{"formula": "GeSi3", "sg": "P3m1", "case": "-3% biaxial strain in the (0001) plane", "xc": "r2SCAN", "min. optical phonon freq. at Γ (imag. as negative) [cm-1]": 93.17}
{"formula": "tetragonal GaAl₂NP₂", "sg": "I4̄m2, no. 119", "xc": "PET-OMAD-S (machine-learned potential)", "min. optical phonon freq. at Γ (imag. as negative) [cm-1]": 107.9}
{"formula": "Cu2ZnSnSe4", "sg": "I-42m", "case": "at 8 GPa", "xc": "r2SCAN", "min. optical phonon freq. at Γ (imag. as negative) [cm-1]": 41.60}
{"formula": "tetragonal Cd₅SeTe₄", "sg": "I4̄, no. 82", "xc": "PET-OMat-S+D3(BJ) (machine-learned potential)", "min. optical phonon freq. at Γ (imag. as negative) [cm-1]": 36.76}